DFT results

PET-OMat-S (machine-learned potential) run on CrRb₄S₄ [#215] finished: atomic volume = 33.4 Å³ per atom
DFT-PBE run on Ti₂ZrHfN₄ [#67] finished: electronic DOS in a window of about ±0.4 eV centered on the Fermi energy = 0.399 states/eV per atom, energy relative to the I4̄m2 ordering = -4.628 meV atom⁻¹